compound; case; functional; remark; magnetic moment of the Mn impurity [Bohr magnetons]
Mn substituting for Cu at the Σ5 (310)[001] symmetric tilt grain boundary in θ-CuAl2; 2.2 solute atoms per nm²; DFT-LDA; "may include another fault beside the boundary; the solute's site lies off the boundary plane; the functionals differ on the solute's moment"; 0.96
(101)-twinned MnP-type NiSi with Ni replaced by Mn at the twin boundary; solute concentration per unit boundary area: 0.99 nm⁻²; DFT (PBEsol); "a lower structure may exist; the solute's site lies off the boundary plane"; 2.83